First-principles data

PET-MAD-S 1.6 (machine-learned potential) run on FeAs2 (Pnnm) finished: shear modulus (VRH average) = 118.8 GPa, VRH Young's modulus = 276.4 GPa
PBE run on SnTiS2Se2, two-dimensional crystal finished: D(E) averaged from about 0.2 eV below to about 0.2 eV above EF = 0.210 states/eV per atom